First-principles data

Crystal	Space group	System	Theory	Remark	Result
Pu2InGe	P4/mmm	-	DFT-PBEsol	not the ground state	DOS within ~0.4 eV of E_F 2.349 states/eV per atom; C11 99.86 GPa; C12 35.99 GPa; C13 64.79 GPa; C33 125.7 GPa; C44 66.68 GPa
Ag5Co2S4Br	Imm2	-	optPBE-vdW	-	DOS within ~0.4 eV of E_F 0.430 states/eV per atom; largest atomic spin magnetic moment 1.479 Bohr magnetons
monoclinic HfTi2N3 (hafnium titanium nitride)	#12	-0.5% biaxial strain in the (010) plane	DFT (LDA)	-	DOS within ~0.4 eV of E_F 0.370 states/eV per atom; energy difference ΔE with respect to the unstrained lattice 1.097 meV atom⁻¹; ⟨σ_∥⟩ (tension positive) -3.720 GPa
tetragonal Mn2Pt10AsP	#139	spins ferromagnetic	rMS-RPBEl	-	DOS within ~0.4 eV of E_F 0.471 states/eV per atom; spin polarisation near the Fermi level 30.61 %; largest atomic spin magnetic moment 4.112 Bohr magnetons
parkerite-type Pd3Bi2Se2	-	+1.5% uniaxial strain along [001]	LAK	-	DOS within ~0.4 eV of E_F 0.301 states/eV per atom
trigonal HfZr3Ti3Ga intermetallic	#156	-	SCAN	-	DOS within ~0.4 eV of E_F 1.009 states/eV per atom
monoclinic Ru4Pt2NiAl7 intermetallic	#12	-	rVV10	-	DOS within ~0.4 eV of E_F 0.225 states/eV per atom
tetragonal UCo2Ge2 (uranium cobalt germanide)	#123	-	hybrid DFT (HSE06)	-	DOS within ~0.4 eV of E_F 0.354 states/eV per atom; spin polarisation near the Fermi level -22.21 %; largest atomic spin magnetic moment 2.472 Bohr magnetons
orthorhombic indium antimonide (InSb)	#53	+1.5% uniaxial strain along [001]	v2-sregTM	-	DOS within ~0.4 eV of E_F 0.534 states/eV per atom
orthorhombic ZrPtGe (zirconium platinum germanide)	#62	+0.5% biaxial strain in the (001) plane	DFT-PBEsol	-	DOS within ~0.4 eV of E_F 0.294 states/eV per atom; energy difference ΔE with respect to the unstrained lattice 0.747 meV atom⁻¹; ⟨σ_∥⟩ (tension positive) 1.573 GPa
monoclinic Mn3IrRhTe8 (manganese iridium rhodium telluride)	#8	at 4 GPa	hybrid DFT (HSE06)	doubtful: it relaxed to a cell whose proportions differ from the given one's by over 8%	DOS within ~0.4 eV of E_F 0.278 states/eV per atom; spin polarisation near the Fermi level 60.18 %; largest atomic spin magnetic moment 4.500 Bohr magnetons
orthorhombic SrCaNb2O6 (strontium calcium niobium oxide)	#31	-	LAK	-	DOS within ~0.4 eV of E_F 0.306 states/eV per atom